rev-vdW-DF2 predicts that Sb_Hg in orthorhombic HHgOF (P212121, orthorhombic) (1 in 8) (remark: doubtful: it includes the strain energy of another functional's geometry) has a substitution energy of -1.30 eV.
r²SCAN gives Cd_Zn (14-fold site) in tetragonal SnGaZn2Pd4 (P4/mmm, tetragonal) (1 in 8) a substitution energy of 0.12 eV.
BEEF-vdW predicts that a thin film exposing the (110) face of GaAgAuSc (about 9 Å thick, with Zn for the outermost Ag) has a work function of 4.22 eV.
MACE-MPA-0 (machine-learned potential) predicts that Cd substituting for Al in GaAl2C (P63/mmc) (1 in 36) has a substitution energy of 1.51 eV.
OFR2 gives Va_Mg[0] (site 2 of 4) in tetragonal SnIn2Mg9 (P4/mmm, tetragonal) (24-atom cell) a density of states within about 0.4 eV of the Fermi level of 0.420 states/eV per atom.
HSE06 predicts that a neutral Hf interstitial in CuHf2Bi3 (P-4m2) (24-atom cell, from the pure elements) (remark: doubtful: it includes the strain energy of another functional's geometry) has a formation energy of 1.56 eV.
PET-OMat-S (machine-learned potential) predicts that tetragonal Ni15FeMn4 (P4/mmm, tetragonal) has an elastic constant C44 of 132.8 GPa and a Poisson's ratio (Hill average) of 0.278.
r²SCAN predicts that the (010) surface of MgCu2SiSe3Te (Cm) (8.2 Å film) has a surface energy of 0.53 J/m2.
HSE06 gives the (010) surface of orthorhombic Al3Ga2As4Sb (Imm2, orthorhombic) (6.1 Å film) an ionization potential of 5.24 eV.
HSE06 gives LaPdGeP (P4/nmm) a calculated band gap of 0.00 eV.
GGA-PBEsol gives Ta_W (site 1 of 2) in hexagonal MoW4N5 (P-6m2, hexagonal) (1 in 16) a substitution energy of -2.20 eV.
HSE06 gives a thin film exposing the (101) face of Al4Rh5Zr (about 9 Å thick (on the ordered crystal's own axes)) a density of states within about 0.2 eV of the Fermi level of 0.300 states/eV per atom.